{"compound": "low-density a-InGaZnO4 model with ρ = 5.24 g·cm⁻³", "system": "O atom (bonded to 2 In and 1 Ga; 3.00 Å from the defect) at an O vacancy (charge +2; the missing O was bonded to 1 In and 2 Ga; nearest metals Ga at 1.9 Å, Ga at 2.2 Å, In at 2.7 Å, Ga at 3.2 Å and Zn at 3.5 Å)", "method": "r2SCAN meta-GGA", "remark": "not checked against measurements; a learned potential made the glass; without the cell's charged background, about 0.2 eV higher per unit of positive charge; with the core hole its sign may differ", "O 1s BE shift (initial state only) vs. mean O BE of the defect-free film [eV]": 0.15, "initial-state O 1s core-level shift (CLS) from the same atom's binding energy in the pristine structure [eV]": 0.32}